First-principles data

| crystal | space group | system | method | remark | result |
|---|---|---|---|---|---|
| MgCuP | Pnma | Mg_i defect, in the growth environment that most promotes this defect | r²SCAN with HSE06 band edges | further charges may be stable | formation energy (charge +2, Fermi level at VBM) 2.71 eV; formation energy (charge +1, Fermi level at VBM) 3.16 eV; formation energy (charge 0, Fermi level at VBM) 3.65 eV |
| BaHfSi3O9 | P-6c2 | La on Ba's site, in the growth that favours it most | r²SCAN with HSE06 band edges | - | formation energy (charge +1, Fermi level at VBM) -3.34 eV; formation energy (charge -1, Fermi level at VBM) 8.55 eV |
| rubidium tungstate | C2/m | Co_W defect, in the growth environment that most promotes this defect | r²SCAN with HSE06 band edges | - | formation energy (charge +1, Fermi level at VBM) 0.28 eV; formation energy (charge 0, Fermi level at VBM) 1.69 eV; formation energy (charge -1, Fermi level at VBM) 5.01 eV; formation energy (charge -2, Fermi level at VBM) 9.77 eV; formation energy (charge -3, Fermi level at VBM) 16.91 eV |
| AgBi4F13 | I-4 | Zr_Bi defect, in the growth environment that most promotes this defect | r²SCAN with HSE06 band edges | - | formation energy (charge +1, Fermi level at VBM) -1.67 eV |
| Ba2ZrTiO6 | Fm-3m | Ti_Zr defect, in the growth environment that most promotes this defect | r²SCAN with HSE06 band edges | further charges may be stable | formation energy (charge 0, Fermi level at VBM) 0.24 eV |
| Na3Sn2ClF6 | R-3c | Tb_Na defect, Wyckoff 12c, x = 0, y = 0, z = 0.18, in the chemical potential limit that most favors the defect | r²SCAN with HSE06 band edges | further charges may be stable | formation energy (charge +1, Fermi level at VBM) -0.09 eV |
| YCuW2O8 | P-1 | Co on Cu's site, in the growth that favours it most | r²SCAN with HSE06 band edges | further charges may be stable | formation energy (charge +1, Fermi level at VBM) 0.27 eV |
| titanium dioxide(B) | - | O_i defect, in the growth environment that most promotes this defect | r²SCAN with HSE06 band edges | - | formation energy (charge +3, Fermi level at VBM) -1.54 eV |
| kyawthuite (bismuth antimonate) | - | Pb_Bi defect, in the growth environment that most promotes this defect | r²SCAN with HSE06 band edges | - | formation energy (charge 0, Fermi level at VBM) 1.42 eV |
| Cu2HgSiTe2Se2 | C2 | Mn_Cu defect, in the growth environment that most promotes this defect | r²SCAN+rVV10 with HSE06 band edges | further charges may be stable | formation energy (charge +1, Fermi level at VBM) 0.23 eV |
| BaHf(BO3)2 | R-3c | Hf_Ba defect, in the growth environment that most promotes this defect | r²SCAN with HSE06 band edges | - | formation energy (charge +1, Fermi level at VBM) 0.31 eV |
| Y2ScN3 | P-3m1 | Y_Sc defect, in the growth environment that most promotes this defect | r²SCAN with HSE06 band edges | - | formation energy (charge 0, Fermi level at VBM) -0.09 eV |
| monoclinic zirconia | P21/c | Ta_Zr defect, in the growth environment that most promotes this defect | r²SCAN with HSE06 band edges | - | formation energy (charge 0, Fermi level at VBM) 0.42 eV |
| La2GaN3 | C2/c | interstitial N, in equilibrium with the phases into which the crystal would decompose | r²SCAN with HSE06 band edges | - | formation energy (charge +3, Fermi level at VBM) -0.16 eV |
| SbO(AsO4) | P212121 | Fe_Sb defect, in the growth environment that most promotes this defect | r²SCAN with HSE06 band edges | - | formation energy (charge +1, Fermi level at VBM) 1.48 eV; formation energy (charge 0, Fermi level at VBM) 2.35 eV; formation energy (charge -1, Fermi level at VBM) 4.78 eV; formation energy (charge -2, Fermi level at VBM) 8.05 eV |
| Ti2SnO6 | P-31m | Nb_Ti defect, in the growth environment that most promotes this defect | r²SCAN with HSE06 band edges | further charges may be stable | formation energy (charge +1, Fermi level at VBM) -2.80 eV; formation energy (charge 0, Fermi level at VBM) 0.67 eV |
| double perovskite Sr2YSbO6 | - | W_Sb defect, in the growth environment that most promotes this defect | r²SCAN with HSE06 band edges | further charges may be stable | formation energy (charge +1, Fermi level at VBM) -3.34 eV; formation energy (charge 0, Fermi level at VBM) 0.97 eV; formation energy (charge -1, Fermi level at VBM) 5.83 eV |
| Ba3Zr2O7 | I4/mmm | Ba_Zr defect, in the growth environment that most promotes this defect | r²SCAN with HSE06 band edges | further charges may be stable | formation energy (charge 0, Fermi level at VBM) 4.25 eV; formation energy (charge -2, Fermi level at VBM) 7.43 eV |
| wakefieldite (yttrium orthovanadate) | - | Y_V defect, in the growth environment that most promotes this defect | r²SCAN with HSE06 band edges | - | formation energy (charge +4, Fermi level at VBM) 0.11 eV; formation energy (charge +3, Fermi level at VBM) 0.88 eV; formation energy (charge +2, Fermi level at VBM) 1.50 eV; formation energy (charge +1, Fermi level at VBM) 3.04 eV; formation energy (charge -2, Fermi level at VBM) 9.27 eV |
| Ruddlesden-Popper Ba2ZrO4 | - | Ni_Zr defect, in the growth environment that most promotes this defect | r²SCAN with HSE06 band edges | further charges may be stable | formation energy (charge 0, Fermi level at VBM) 0.89 eV |
| Ca2SnO4 | Pbam | N on O's site, site 4g at 0.23 0.05 0, in the growth that favours it most | r²SCAN with HSE06 band edges | - | formation energy (charge +3, Fermi level at VBM) -0.93 eV; formation energy (charge +2, Fermi level at VBM) -0.06 eV |
| InAlN2 | Pna21 | In_Al defect, in equilibrium with the host's decomposition products | r²SCAN with HSE06 band edges | - | formation energy (charge 0, Fermi level at VBM) 0.46 eV |
| R-niobium pentoxide | - | Ta_Nb defect, in the growth environment that most promotes this defect | r²SCAN with HSE06 band edges | - | formation energy (charge +4, Fermi level at VBM) -2.32 eV; formation energy (charge +3, Fermi level at VBM) -2.66 eV; formation energy (charge 0, Fermi level at VBM) 0.10 eV |
| BaMo3O10 | P21/c | interstitial Ba, in the growth that favours it most | r²SCAN with HSE06 band edges | further charges may be stable | formation energy (charge +2, Fermi level at VBM) -1.80 eV; formation energy (charge +1, Fermi level at VBM) 0.95 eV |
| CaMg3SiN4 | I41/a | Vac_Mg defect, 16f position, fractional coordinates 0.02, 0.09, 0.06, synthesis conditions most favouring the defect | r²SCAN with HSE06 band edges | - | formation energy (charge +2, Fermi level at VBM) 2.30 eV |
| Te2O3F2 | P-1 | S_F defect, Wyckoff position 2i (0.18, 0.46, 0.71), at the chemical potential limit that most favours the defect | r²SCAN+rVV10 with HSE06 band edges | further charges may be stable | formation energy (charge +2, Fermi level at VBM) 0.04 eV |
| MgSnO3 | R3c | N on O's site, in the growth that favours it most | r²SCAN with HSE06 band edges | - | formation energy (charge +2, Fermi level at VBM) 0.37 eV |
| polar orthorhombic hafnium oxide | Pca21 | Ce_Hf defect, in the growth environment that most promotes this defect | r²SCAN with HSE06 band edges | further charges may be stable | formation energy (charge 0, Fermi level at VBM) 0.75 eV; formation energy (charge -1, Fermi level at VBM) 4.54 eV |
| Zr3O3N2 | Cm | Nb_Zr defect, under growth conditions most conducive to the defect, on the 2a site at (0.67, 0, 0.19) | r²SCAN with HSE06 band edges | - | formation energy (charge +1, Fermi level at VBM) -1.51 eV; formation energy (charge 0, Fermi level at VBM) 1.58 eV; formation energy (charge -1, Fermi level at VBM) 5.22 eV; formation energy (charge -2, Fermi level at VBM) 9.13 eV; formation energy (charge -3, Fermi level at VBM) 12.76 eV |
| α-magnesium sulfate | - | vanadium-on-Mg substitution, in the growth environment that most promotes this defect | r²SCAN with HSE06 band edges | - | formation energy (charge +3, Fermi level at VBM) -3.00 eV; formation energy (charge +2, Fermi level at VBM) -3.50 eV; formation energy (charge +1, Fermi level at VBM) -2.42 eV; formation energy (charge 0, Fermi level at VBM) 0.85 eV; formation energy (charge -1, Fermi level at VBM) 8.65 eV |
| V2O3(SeO4)2 | C2/c | Nb_V defect, in equilibrium with the host's decomposition products | r²SCAN with HSE06 band edges | - | formation energy (charge +1, Fermi level at VBM) -0.56 eV; formation energy (charge 0, Fermi level at VBM) 0.30 eV |
| Cu2WO4 | P-1 | Gd on Cu's site, site 2i at 0.22 0.7 0.4, in the growth that favours it most | r²SCAN with HSE06 band edges | further charges may be stable | formation energy (charge +2, Fermi level at VBM) 0.65 eV; formation energy (charge +1, Fermi level at VBM) 2.05 eV |